NiSi$_{2}$Sb in C2/m
functional: r2SCAN+rVV10
volume: 17.7 Å³/atom

SrCuIn5 in Cmcm
functional: r2SCAN
volume: 25.8 Å³/atom

Mo$_{3}$Mn$_{2}$C in I4/mmm
functional: r2SCAN
shear modulus: 99 GPa
Young's modulus: 244 GPa

Sr$_{5}$Ru$_{3}$ in P-3
functional: r2SCAN
volume: 44.4 Å³/atom

BaYAgTe$_{3}$ in Cmcm
functional: r2SCAN+rVV10
shear modulus: 21 GPa
Young's modulus: 53 GPa

KNiCoSe$_{2}$ in I-4m2, double counting: fixed, bands: r2scan, kelvin: 600
functional: r2SCAN+DMFT at 600 K with a fixed double counting, paramagnetic
paramagnet's gap by DMFT: 0.0 eV
paramagnet's largest lasting local moment along one axis by DMFT: 1.20 μB

Y$_{2}$SeF$_{4}$ in R-3m
functional: r2SCAN+rVV10
formation energy: -3.98 eV/atom

CrTcOF5 in P2/c
functional: r2SCAN+U
computed least direct gap: 0.76 eV

scandium oxybromide (001) surface in Pmmn
functional: r2SCAN+D4
surface energy: 0.09 J/m2

Si$_{2}$Sb$_{3}$ in Cmce
functional: r2SCAN+rVV10
formation energy: 0.05 eV/atom

FePd$_{2}$Ga$_{7}$ in I4/mmm
functional: r2SCAN
formation energy: -0.26 eV/atom

NiRhAl$_{2}$ (102) surface in P4/mmm, nonmagnetic calculation
functional: r2SCAN
surface energy: 1.83 J/m2

LiCaAs in Pnma
functional: r2SCAN
formation energy: -1.24 eV/atom

La$_{5}$GdO$_{8}$ in P3m1
functional: r2SCAN
net magnetic moment: 0.00 μB/atom

BaClF$_{5}$ in I4/mcm
functional: r2SCAN
density: 3.96 g/cm³
energy above competing phases: 63 meV/atom
cohesive energy: 3.24 eV/atom

MnSn2 in I4/mcm
functional: r2SCAN
largest atomic moment: 3.58 μB
magnetisation: 0.00 T
size of the spin polarisation at Fermi level: 0.00 %
lead of parallel spins over the best other order: -78 meV per magnetic atom
experiment: ordered moment 2.33 μB (tetragonal, for Mn, 4.2 K)